oxygen vacancy in amorphous mixed In–Zn oxide, metal ratio In:Zn = 1:1, independent structural model 3 with 162 atoms; HSE06 (remark: a learned potential made the glass; not checked against measurements); long-range migration barrier from the deepest site (charge +2): 1.03 eV
a-InGaZnO4 (cooling rate 270 K/ps), O atom (bonded to 1 Ga and 3 Zn; 2.65 Å from the defect) at an O vacancy (charge +2; the missing O was bonded to 1 In, 1 Ga and 2 Zn; nearest metals In at 2.4 Å, Zn at 2.4 Å, Ga at 2.6 Å, Zn at 3.0 Å and Zn at 3.2 Å); LAK on r2SCAN geometries (remark: such values missed their lab check; a learned potential made the glass); quadrupole coupling C_Q of ¹⁷O: 2.01 MHz